r2SCAN ΔSCF on r2SCAN+rVV10 geometries predicts that a surface Si atom (bonded to 3 N, and to N of the adsorbate; 0.2 Å below the adsorbate-free surface's top heavy atom; one of 2 alike) beside intact adsorbed Ta(NtBu)(NEt2)3 on clean β-Si3N4(0001) slab (coverage = 0.67/nm2) (remark: its lab check passed, but had no case like this; the surface is metastable, as it has a lower form) has a core-level Si 2p3/2 binding energy (from the vacuum level of the adsorbate-free surface, calibrated to one measured line) of 106.73 eV, a core-level Si 2p3/2 binding-energy shift (relative to the substrate's own line) of -0.08 eV, an initial-state part of the Si 2p3/2 shift (relative to the substrate's own line) of 0.08 eV and a final-state (screening) part of the Si 2p3/2 shift (relative to the substrate's own line) of -0.16 eV.